{"formula": "ordered Mg0.5Zn0.5O", "sg": "No. 8", "case": "Cm order with 50% unlike pairs", "xc": "PBE+D3(BJ)", "remark": "doubtful: it includes the strain energy of another functional's geometry", "energy relative to the Cm order with 56% unlike pairs [meV/atom]": 0.415}